Computed values

Compound	Space group	System	Functional	Remark	Result
Ba1 P1 Ru1	P4/nmm	in the SrRuP lattice	PBEsol	-	DOS near EF (about ±0.2 eV) 0.778 states/eV per atom; unscreened plasma energy averaged over polarisation directions 3.039 eV; Drude ħω_p (ab-plane component) 2.946 eV; bare c-axis plasma frequency ωp,c 3.217 eV; direction-averaged resistivity scaling figure of merit (ρ0λ) 16.94 10⁻¹⁶ Ω m²; basal-plane ρλ 18.82 10⁻¹⁶ Ω m²
Fe1 Hf2 Mn3	R-3m	-1% uniaxial deformation along [0001]	HSE06	-	DOS near EF (about ±0.2 eV) 0.291 states/eV per atom; electron spin polarization in an energy window around EF 53.88 %; maximum atom-resolved spin moment 3.802 Bohr magnetons
C1 Ga1 La3	Pm-3m	in the Gd3GaC lattice	HSE06	-	DOS near EF (about ±0.2 eV) 0.524 states/eV per atom
Ir1 Mo1	P4/mmm	-	optB88-vdW	-	DOS near EF (about ±0.2 eV) 0.548 states/eV per atom; average electron speed at the Fermi level 7.182 10⁵ m/s
Au1 Co4 Ni1	P4/mmm	-	PBEsol+SOC	-	DOS near EF (about ±0.2 eV) 1.021 states/eV per atom; maximum atom-resolved spin moment 1.651 Bohr magnetons; largest orbital moment magnitude on any atom 0.063 Bohr magnetons
In1 Pt4 Sr1	F-43m	-	r2SCAN	-	DOS near EF (about ±0.2 eV) 0.322 states/eV per atom; unscreened plasma energy averaged over polarisation directions 3.821 eV; direction-averaged resistivity scaling figure of merit (ρ0λ) 20.18 10⁻¹⁶ Ω m²
Ag1 Al1 Zr1	P-6m2	-	r2SCAN-L	-	DOS near EF (about ±0.2 eV) 0.652 states/eV per atom; average electron speed at the Fermi level 3.646 10⁵ m/s
BeAg2SnTe4	I-42m	-	PBEsol	-	DOS near EF (about ±0.2 eV) 0.198 states/eV per atom
ordered ZnS0.4Se0.6	R-3m	-	r2SCAN+SOC	-	DOS near EF (about ±0.2 eV) 0.161 states/eV per atom
As1 La2 Te1	R-3m	-	MS-B86bl	-	DOS near EF (about ±0.2 eV) 0.433 states/eV per atom; average electron speed at the Fermi level 5.460 10⁵ m/s
Mo2 Ti1	Cmcm	-	LDA	-	DOS near EF (about ±0.2 eV) 0.847 states/eV per atom
Fe5 Ti1	F-43m	under an applied pressure of 5 GPa	r2SCAN	doubtful	DOS near EF (about ±0.2 eV) 0.401 states/eV per atom; electron spin polarization in an energy window around EF -40.39 %; maximum atom-resolved spin moment 3.095 Bohr magnetons